Calculated properties

formula & symmetry & case & functional & remark & result & observed \\
\hline
LiNbO3-type magnesium titanium trioxide & - & evaluated at temperature T = 300 K & r²SCAN & - & lattice thermal conductivity 13 W/(m K); isotopically pure lattice thermal conductivity 13 W/(m K); lattice thermal conductivity in 100 nm grains 8.5 W/(m K); lattice thermal diffusivity 4.2 mm²/s; isochoric heat capacity 2.98 MJ/(m³ K); heat capacity weighted anharmonic linewidth percent of frequency 1.3 & MgTiO3 (R-3): thermal conductivity = 7.53 W/(m K) (commercial dielectric ceramic grade) \\
double perovskite Sr$_{2}$ScSbO$_{6}$ & P2$_{1}$/c, No. 14 & electrons & HSE06+SOC & - & Seebeck coefficient at 600 K (doping 1e+18 per cm³) -609 μV/K; Seebeck coefficient at 600 K (doping 1e+19 per cm³) -412 μV/K; Seebeck coefficient at 600 K (doping 1e+20 per cm³) -228 μV/K; Seebeck coefficient at 600 K (doping 1e+21 per cm³) -86 μV/K & - \\
ScMn6Ge6 & P6/mmm & - & r²SCAN & - & vibrational free energy (50 K) 37 meV/atom; vibrational free energy (100 K) 35 meV/atom; vibrational free energy (200 K) 21 meV/atom; vibrational free energy (298 K) -4 meV/atom; vibrational free energy (600 K) -121 meV/atom; vibrational free energy (1000 K) -336 meV/atom & - \\
MnCo$_{2}$ & P$\bar{3}$m1, No. 164 & - & r²SCAN & without LO-TO splitting & highest zone-center phonon 271 cm⁻¹ & - \\